Formula	Space group	System	Functional	Result
zirconium nitride fluoride (ZrNF)	P21/c	-	DFT-r2SCAN	static k value 21.0
CrSnRuO6	P42nm	at 300 K	r2SCAN+U	κL along a 21 W/m·K; lattice thermal conductivity κl in the b direction 21 W/m·K; lattice thermal conductivity κl in the c direction 28 W/m·K